Computed values

HSE06 gives S substituting for Br in a sheet of RhBr3 (1 in 24) (remark: doubtful) an E_vac − E_VBM of 7.13 eV. PBEsol predicts that the (010) surface of CaAuBiSe3 [P21/m] (6.0 Å film) has an E_vac − E_VBM of 5.02 eV. rev-vdW-DF2 predicts that an atomically thin sheet of γ-H4NBr [P4/nmm] (layer count 1) has an E_vac − E_VBM of 7.18 eV. PBEsol gives ordered GaP0.2As0.6Sb0.2(010) surface [Cm] (6.0 Å slab) an E_vac − E_VBM of 4.98 eV. HSE06 gives ZnSnBi2(110) surface [I-42d] (4.6 Å slab) an E_vac − E_VBM of 4.73 eV. PBEsol+SOC predicts that a (001) slab of yttrium sesquioxide (Y2O3) (around 13 angstroms thick, outermost yttrium swapped out for gadolinium) has an E_vac − E_VBM of 3.88 eV. HSE12s predicts that K2VCl3F(010) surface [Immm] (12.2 Å slab) (remark: not the ground state) has an E_vac − E_VBM of 4.88 eV. PBEsol predicts that ordered Mg0.5Zn0.5Se(100) surface [Pmn21] (10.2 Å slab) has an E_vac − E_VBM of 5.94 eV. r2SCAN gives KPrO2(11-20) surface [R-3m] (3.6 Å slab) an E_vac − E_VBM of 1.71 eV. HSE06 predicts that a (110) slab of lead diselenide (PbSe2) [Pa-3] (5.1 Å slab) has an E_vac − E_VBM of 5.12 eV. BEEF-vdW predicts that ordered Cd0.4Hg0.6Te(100) surface [Imm2] (4.6 Å slab) has an E_vac − E_VBM of 5.37 eV. LDA predicts that NaMoO3F(010) surface [P21/m] (7.4 Å slab) has an E_vac − E_VBM of 8.41 eV. LDA predicts that the (100) surface of In3Ga2P5 [C2] (13.5 Å film) has an E_vac − E_VBM of 4.74 eV. HSE06 predicts that hexagonal YH3O3(0001) surface [P63/m] (8.7 Å slab) has an E_vac − E_VBM of 6.44 eV. BEEF-vdW gives SrGaAlSe4(101) surface [P4/nbm] (4.8 Å slab) an E_vac − E_VBM of 5.83 eV. r2SCAN predicts that RbIrPoO6(11-20) surface [P312] (5.5 Å slab) has an E_vac − E_VBM of 5.88 eV.